crystal, system, method, remark, average interatomic distance in the bonds that stretch [Å], longitudinal interatomic force constant (Cartesian IFC) of the bond [eV/Å²], contribution of the assigned motion to the band [%]
"Si(100)-(2×1), with one NH2 and one H on each dimer, and every NH2 on the same side of the row", "band of the Mo-N stretch of NH bonded to Mo and Si (mixed with the Si-N stretch of NH bonded to Mo and Si; one mode per cell) at the reacting site after the step N-H* + MoO2Cl2 → N-MoO2Cl* + HCl, 1.2 nm² cell", r2SCAN+rVV10, the product may have lower forms, 1.908, 20.8, 37